Simulation summary

We ran RPBE//rev-vdW-DF2 on the reaction Ni(CH2CHCH2)(Cp)* + H* → Ni(CH2CHCH2)* + CpH* on Al-terminated Ni2Al3(10-11) (remark: the path may rise further; only an estimate, as no saddle converged) and found that its activation barrier from the separately adsorbed reactants is 0.74 eV. When the reaction WO2(C2H5)Cl* + H* → WO2Cl* + C2H6* on W(110) is calculated with optB88-vdW//rev-vdW-DF2 (remark: the same calculation in rev-vdW-DF2 missed its lab check), the activation barrier from the separately adsorbed reactants is 1.60 eV. When the reaction Ir(hfac)(CO)2* + O* → Ir(hfac)(CO)* + CO2* on Ir(111) precovered with 5.0 O per nm² (1.61 nm² cell, hfac: hexafluoroacetylacetonate) is calculated with optB88-vdW//rev-vdW-DF2 (remark: the same calculation in rev-vdW-DF2 missed its lab check on clean surfaces' barriers; the barrier may be far too high, as the path may not begin at the reactant's lowest pose; the barrier may be too low, as DFT didn't follow the whole path; DFT didn't follow the whole path), the activation barrier from the separately adsorbed reactants is 2.15 eV. When the reaction Rh(cod)(Cp)* + O* → Rh(cod)* + cyclo[CH(O)CHCHCHCH]* on Rh(211) (cod: 1,5-cyclooctadiene) is calculated with RPBE//rev-vdW-DF2 (remark: an adsorbate's ring lies on the surface, and has nearly left its metal; only an estimate, as no saddle converged), the activation barrier from the separately adsorbed reactants is 1.24 eV. When MoCl$_4$* + H* → MoCl$_3$* + HCl* on Mo(321) predosed to 10.8 H per nm² (1.11 nm² cell) is calculated with r2SCAN+rVV10//rev-vdW-DF2 (remark: the same calculation in rev-vdW-DF2 missed its lab check on clean surfaces' barriers; an adsorbed state may be short-lived; it may split as it lands; the layer rearranges into a higher form than its reference, and a lower one may exist; only an estimate, as no saddle converged), the activation barrier from the separately adsorbed reactants is 2.20 eV. When the reaction NbF5* + H* → NbF4* + HF* on Si-terminated NbSi2(10-12) precovered with 9.8 H per nm² (1.53 nm² cell) is calculated with rev-vdW-DF2 (remark: this method missed its lab check on clean surfaces' barriers; it may split as it lands; the surface itself rearranges; the layer rearranges into a higher form than its reference, and a lower one may exist; the barrier may be too low, as DFT didn't follow the whole path; DFT didn't follow the whole path), the activation barrier from the separately adsorbed reactants is 1.91 eV. When the reaction MoI4* + SiH3* → MoI3* + SiH3I* on Mo/Si-terminated tetragonal MoSi2(110) is calculated with rev-vdW-DF2 (remark: this method missed its lab check), the activation barrier from the separately adsorbed reactants is 0.52 eV. We ran optB88-vdW//rev-vdW-DF2 on the conversion of NH$_3$* and F* to NH$_2$* and HF* on the Si-terminated (210) facet of HfSi (unit cell with b < c < a) (remark: the same calculation in rev-vdW-DF2 missed its lab check) and found that its activation barrier from the separately adsorbed reactants is 1.92 eV.